First-principles data

DFT-HSE06 predicts that a La_Hf center in monoclinic hafnium oxide (space group #14) (net spin 3 μB at charge +2 and 2 μB at charge +1) (remark: the same atoms are lower as another defect) has a mass-weighted displacement ΔQ between the charge states (+2/+1) of 3.25 amu^½ Å and a largest displacement of an atom between the charge states (+2/+1) of 0.14 Å.
ωB97M-V without VV10//ωB97X-D3(BJ) gives gaseous AlH2Et (name: ethyldihydridoaluminium) (remark: not checked against measurements) a mean static electronic polarizability of 8.29 Å³.
HSE06 on r2SCAN geometries gives an O atom (bonded to 2 Ga and 1 Zn; 3.40 Å from the defect) at an O vacancy (charge 0; the missing O was bonded to 1 Ga and 2 Zn; nearest metals Ga at 1.5 Å, Zn at 1.6 Å, Zn at 2.0 Å, Ga at 3.1 Å and Zn at 3.6 Å) in amorphous GaZnO_x (Ga/Zn = 1/2) (remark: such values missed their lab check; a learned potential made the glass; the sign means little, as η is near 1) a quadrupole coupling C_Q of ¹⁷O of 3.59 MHz.
rev-vdW-DF2 predicts that SiClF3* → SiClF2* + F* on Co/Si-terminated CoSi(100) (remark: this method missed its lab check; only an estimate, as no saddle converged) has an activation barrier from the adsorbed reactant of 0.60 eV and an energy of the transition state relative to the gas-phase reactant of 0.19 eV.